We ran rev-vdW-DF2 on the reaction Ta(CH3OH)(NH2)* → Ta(NH2)* + CH3OH* on N-terminated ε-TaN(10-11) and found that its length of the breaking Ta-O bond in the transition state is 3.22 Å, its transition-state imaginary-mode wavenumber with immobile slab atoms, sign dropped is 119 1/cm, its total net Bader charge of the adsorbed species in the TS geometry is 0.74 e and its ZPE difference between transition state and initial state is -0.07 eV. We ran rev-vdW-DF2 on Ta(CH3O)5* dissociation to Ta(CH3O)4* and CH3O* on Al-precovered, Al-terminated Al3Ta(110) (17.2 added atoms/nm²) (1.86 nm² cell) (remark: the barrier may be too high, as the path starts above the reactants' lowest state) and found that its length of the breaking Ta-O bond in the transition state is 2.28 Å, its transition-state imaginary-mode wavenumber with immobile slab atoms, sign dropped is 26 1/cm, its total net Bader charge of the adsorbed species in the TS geometry is -2.00 e and its ZPE difference between transition state and initial state is 0.03 eV.